At the r2SCAN+rVV10 level, the (1 0 -1) surface of BiPSr2Zn in P21/m (Bi termination above Sr, from the bulk band edges) shows an electron affinity of 2.84 eV. At the HSE06 level, the (1 1 -3) surface of BeSe2Zn in Cm (Se termination above ZnBeSe, from the bulk band edges) shows an electron affinity of 2.84 eV. According to HSE06, the (1 0 -1) surface of Ba2InSn in P21/m (2 Ba termination above InSn, from the bulk band edges) has an electron affinity of 2.02 eV. At the HSE06 level, the (0 1 0) surface of O4WY in Cmmm (O termination above YWO2, from the bulk band edges) shows an electron affinity of 4.15 eV.